orthorhombic NiPdSe₂ (space group #58) was studied in vdW-DF3-opt1 (remark: doubtful: it includes the strain energy of another functional's geometry), where its E_mix (ref. PdSe and NiSe, both P63/mmc) equals 21.34 meV atom⁻¹.